α-Al2O3 (space group R-3c), Cl on O's site next to a vacancy of O, charge 0, spin 1/2, about C1 symmetry, nucleus: Al with 2 O at 1.85 to 1.93 Å and 1 Cl at 2.27 Å, with the most spin; PBEsol on HSE06 geometries (remark: the isotropic part lacks core polarization); isotropic hyperfine parameter a for ²⁷Al 18.4 MHz; ²⁷Al dipolar hyperfine coupling b (A_∥ = a_iso + 2b) 41.5 MHz